## ZrNiZn3 (space group P-1), Al at the Zn position (6-fold site), 1/18 substitution
HSE06 results
substitutional energy: -0.51 eV

## K2NbSnO6 (space group Fm-3m), As at the Sn position, 1/4 substitution
r2SCAN+SOC results
remark: doubtful: it includes the strain energy of another functional's geometry
substitutional energy: 0.56 eV